bare Al(111) surface, surface Al atom (bonded to 7 Al, and to C of the adsorbate; 0.4 Å above the adsorbate-free surface's top heavy atom) beside intact adsorbed hexafluoroacetylacetone (enol), coverage 0.91 per nm²; PBEsol ΔSCF on r2SCAN+rVV10 geometries (remark: its lab check passed, but had no case like this); Al 2p3/2 binding energy (referenced to the Fermi level, calibrated to one measured line): 72.79 eV; EB(Al 2p3/2) − EB(substrate Al 2p3/2): 0.15 eV
reaction Al(N(CH3)2)2(CH3O)* → Al(N(CH3)2)(CH3O)* + N(CH3)2* on Al-terminated D023-ZrAl3(110); harmonic transition-state theory on r2SCAN+rVV10//rev-vdW-DF2 (remark: the same calculation in rev-vdW-DF2 missed its lab check on barriers); log10 kf(200 °C) in s⁻¹: 5.2; log10 kf(300 °C) in s⁻¹: 6.9; log10 kf(400 °C) in s⁻¹: 8.0; common logarithm of the rate constant of the back reaction in s⁻¹ per site, at 300 °C and unit coverages: 6.0; base-10 logarithm of the reactive sticking coefficient at 300 °C: 0.0
platinum dialuminide (PtAl₂) in Fm3̄m, No. 225, vacancy-mediated migration of potassium, on Al's site, paired with a vacancy of Al; DFT-r2SCAN (remark: not checked against measurements; activation energies built on it missed their lab check); migration barrier in all three dimensions: 1.72 eV
monoclinic hafnium oxide in P2₁/c, No. 14, nearest-neighbor Ti_Hf–Mg_Hf pair, net spin 0 μB at charge -2 and 1 μB at charge -3; HISS (remark: the pair isn't bound at some charges; this method missed its lab check); E(−2/−3) - E_VBM: 4.57 eV; E_CBM - E(−2/−3): 2.00 eV
Sc_Al defect near the interface between amorphous Al₂O₃ and the amorphous InGaZnO₄ beneath it, 0.5 Å into the amorphous Al2O3 from interface 2, at a site bonded to 4 O; DFT-HSE06 (remark: one site in one model; shallow levels aren't counted); lowest-formation-energy charge state across the whole amorphous InGaZnO₄ band gap: 0.00 e
non-crystalline In-Ga oxide of metal composition In:Ga = 1:5, H atom (neighbours Ga at 1.65 Å (which has 4 O), Ga at 1.80 Å (4 O); nearest O at 2.33 and 2.37 Å; H at 2.00 Å) at an O vacancy with two H 4.0 and 5.8 Å away (charge +2; as one H on metal and a hydroxyl; the missing O was bonded to 3 Ga; the metals nearest to the vacant site are Ga at 2.1 Å, Ga at 2.2 Å, Ga at 2.6 Å, Ga at 2.8 Å and Ga at 3.0 Å); HSE06 on r2SCAN geometries (remark: such values missed their lab check, which had only other elements; a learned potential made the glass; includes a lasting rearrangement of the glass); quadrupolar coupling C_Q(²H): 0.057 MHz; EFG asymmetry parameter η: 0.73
wurtzite BeO in P63mc, vacancy of O, net spin 1 μB at charge +1 and 0 μB at charge 0; HISS + one-dimensional multiphonon theory with HSE06 coupling (remark: such values missed their lab check badly, and real capture can be far faster); σp(T = 300 K) for direct multiphonon capture of a hole at a defect of charge 0: 2.6e-23 cm²
the reaction Ru(Me-amd)2(CO)2* → Ru(Me-amd)2(CO)* + CO* on Ru(0001) precovered with 5.7 CO per nm², 1.59 nm² cell, Me-amd: N,N'-dimethylacetamidinate; r2SCAN+rVV10//rev-vdW-DF2 (remark: the same calculation in rev-vdW-DF2 missed its lab check on clean surfaces' barriers); activation energy from the adsorbed reactant: 0.40 eV; ETS − E(gas-phase reactant): -4.87 eV
Ge(001)–GeO₂ interface, Ge dangling bond (backed by three O) (charge +1; 4.4 Å into the amorphous GeO2 from the interface; nearest its centre are Ge at 0.0 Å, O at 1.7 Å and O at 1.7 Å) in a stack; PBEsol on HSE06 geometries (remark: atoms' shifts narrowly missed their lab check; one small model of the interface; atoms move off their sites); initial-state Ge 2p BE shift due to the defect for the atom with the higher of 2 distinct values 3.2 Å from its center: 1.09 eV; initial-state contribution to the defect-induced Ge 2p binding-energy shift of an atom 3.3 Å from the defect's center: 0.53 eV; initial-state contribution to the defect-induced Ge 2p binding-energy shift of an atom 3.4 Å from the defect's center: 0.90 eV; initial-state contribution to the defect-induced Ge 2p binding-energy shift of an atom 3.7 Å from the defect's center: 1.30 eV; initial-state contribution to the defect-induced O 1s binding-energy shift of an atom 3.7 Å from the defect's center: 0.42 eV; initial-state contribution to the defect-induced O 1s binding-energy shift of an atom 3.8 Å from the defect's center: 0.37 eV
Si(100)-(2×1) surface with all dimers doubly occupied by Cl (one per dimer atom), one impact of a neutral 50 eV Ar atom, incident at 30° from the normal, on a line that passes 1.19 Å from Cl 1.9 Å above the top and 1.03 Å from Si 1.2 Å below the top, slab at 0 K, at the moment of the greatest force on the projectile; PBEsol on r2SCAN geometries (remark: not checked against measurements; one trajectory, not a mean); P.E. w.r.t. the resting slab and a non-interacting projectile: 11.63 eV
amorphous Ga-Zn oxide (Ga:Zn = 1:1), Zn atom (bonded to 4 O; 3.95 Å from the defect) at interstitial H (charge +1; as a hydroxyl; nearest metals Zn at 2.4 Å, Zn at 2.4 Å, Zn at 2.6 Å, Ga at 2.7 Å and Zn at 2.7 Å); DFT-r2SCAN (remark: not checked against measurements; a learned potential made the glass; includes a lasting rearrangement of the glass; without the cell's charged background, about 0.2 eV higher per unit of positive charge; with the core hole its sign may differ); Zn 1s binding energy shift in the initial-state approximation, relative to the Zn mean in the pristine film: -0.14 eV; initial-state Zn 1s core-level shift (CLS) from the same atom's binding energy in the pristine structure: -0.16 eV
splitting of surface-bound SiClF₃ into adsorbed SiF₃ and one chlorine adatom on the silicon-terminated (112) face of tetragonal WSi₂ precovered with 9.6 fluorine atoms per square nanometer, 1.24 nm² cell; RPBE//rev-vdW-DF2 (remark: the surface itself rearranges; the layer rearranges into a higher form than its reference, and a lower one may exist; an adsorbed state may be short-lived; the barrier may be too high, as the path starts above the reactants' lowest state; may include a further rebuilding of the surface); reverse activation barrier from the separately adsorbed products: 2.07 eV
Ru₂Al₃ in I4/mmm, No. 139, P bound to the Ru vacancy; r2SCAN+rVV10 on rescaled r2SCAN geometries (remark: not checked against measurements); log10 of the vacancy concentration per host atom required to trap 50% of the P at 100 °C: -62.3; log10 of the vacancy concentration per host atom required to trap 50% of the P at 400 °C: -34.9; log10 of the vacancy concentration per host atom required to trap 50% of the P at 800 °C: -22.2
non-crystalline In-Zn oxide of metal composition In:Zn = 2:1, O atom (bonded to 4 In; 2.84 Å from the defect) at an O vacancy (charge +2; the missing O was bonded to 3 In; nearest metals In at 1.9 Å, In at 2.2 Å, In at 2.5 Å, In at 3.0 Å and In at 3.2 Å); DFT-r2SCAN (remark: not checked against measurements; a learned potential made the glass; without the cell's charged background, about 0.2 eV higher per unit of positive charge; with the core hole its sign may differ); O 1s binding energy shift in the initial-state approximation, relative to the O mean in the pristine film: 0.27 eV; initial-state O 1s core-level shift (CLS) from the same atom's binding energy in the pristine structure: 0.13 eV
amorphous In-Zn oxide (In:Zn = 1:1), O atom (bonded to 1 In and 3 Zn; 2.91 Å from the defect) at interstitial H (charge -1; as H on metal; nearest metals Zn at 1.6 Å, Zn at 1.6 Å, In at 2.9 Å, In at 2.9 Å and In at 3.2 Å); HSE06 on r2SCAN geometries (remark: such values missed their lab check; a learned potential made the glass; usually not the lowest form at this charge; includes a lasting rearrangement of the glass); nuclear quadrupole coupling constant C_Q of ¹⁷O: -2.35 MHz
RuCl₄ + N₂H₄ → Ru(NH₂NH)Cl₃ + HCl TS (protolysis, gas phase), singlet path; ωB97X-D3(BJ) (remark: spin-contaminated); breaking Ru–Cl bond length: 2.53 angstrom; Mayer bond order for the Ru-Cl bond being cleaved: 0.51; breaking H–N bond length: 1.41 angstrom; Mayer bond order for the H-N bond being cleaved: 0.25; r_Ru–N (forming bond): 1.98 angstrom; Mayer bond order of the forming Ru-N bond: 1.37
gaseous Pd(OH)(dmap), name: (1-dimethylamino-2-propoxo)(hydroxo)palladium; ωB97X-D3(BJ); zero point energy (ZPE): 5.117 eV
nickel disilicide (NiSi₂) in Fm3̄m, No. 225, Ag_Ni center, rich limits set by the pure elements or spontaneous vacancies, ignoring other compounds; RPBE on r2SCAN geometries (remark: not checked against measurements); solution energy of Ag under Ni-rich conditions, relative to bulk Ag: 3.37 eV; solution energy of Ag under Si-rich conditions, relative to bulk Ag: 2.43 eV
Si(CF₃)(OH)₂-OSiH₃ + HF Si-O bond-cleavage step in water, on a cluster model of a low-κ film or silane monolayer, 3 further explicit waters, etchant at 1 mol/L, associative path; LC-ωPBE-D3(BJ)/SMD//B3LYP-D4 (remark: this method missed its lab check; in ωB97M-V/SMD it lies below a neighboring minimum, so is no barrier from that side); Gibbs free energy of the second transition state (H transfer) relative to the separated reactants at 25 °C: 27.5 kJ/mol; TS3 free energy vs. free reactants (Si-O bond rupture, 25 °C): 33.3 kJ/mol
CH₃C(ads) on Rh(100), 1.16 nm² cell; rev-vdW-DF2 (remark: the surface itself rearranges; a forced packing, past saturation); electron work function at a surface coverage of 13.8 nm⁻²: 3.07 eV; average Bader charge per adsorbate at a coverage of 13.8 nm⁻²: -0.30 e
Ir(C2H4)2Cp adsorbed on Ir(111) precovered with 1.2 (Cp) per nm², 1.61 nm² cell; optB88-vdW//rev-vdW-DF2 (remark: the same calculation in rev-vdW-DF2 missed its lab check on clean surfaces; it binds differently on the clean surface); weakening of adsorption relative to the clean surface (positive if weaker): 0.08 eV
the transition state of the gas-phase silylation Ga(CH3)3 + Si2Cl6 → Ga(SiCl3)(CH3)2 + SiCl3CH3, singlet path; ωB97X-D3(BJ); breaking Ga–C bond length: 2.12 angstrom; Mayer bond order for the Ga-C bond being cleaved: 0.58; breaking Si–Si bond length: 2.34 angstrom; Si-Si Mayer bond order (breaking bond): 0.90; r_Ga–Si (forming bond): 3.42 angstrom; Mayer bond order of the forming Ga-Si bond: 0.00
wurtzite-type AlN with calcium substituted on 16.7% and zirconium on 16.7% of the cation sites, (0001) film at -3% biaxial strain, one quasi-random Al32Ca8Zr8N48 cell, uniform polarization reversal through the layered hexagonal structure; HSE06 on r2SCAN+rVV10 geometries; theoretical bandgap energy (at the transition state): 2.36 eV
non-crystalline Ga-Zn oxide of metal composition Ga:Zn = 2:1, Ga atom (neighbours O at 1.82, 1.87 and 1.89 Å; H at 1.59 Å; nearest metal Zn at 2.95 Å; 1.59 Å from the defect) at an O vacancy holding one H (charge +1; as H on metal; the missing O was bonded to 2 Ga and 1 Zn; nearest metals Ga at 1.9 Å, Zn at 2.0 Å, Ga at 2.5 Å, Ga at 2.5 Å and Zn at 3.5 Å); HSE06 on r2SCAN geometries (remark: such values missed their lab check; a learned potential made the glass; includes a lasting rearrangement of the glass); ⁷¹Ga quadrupole coupling constant (C_Q): -13.1 MHz; EFG asymmetry parameter η: 0.70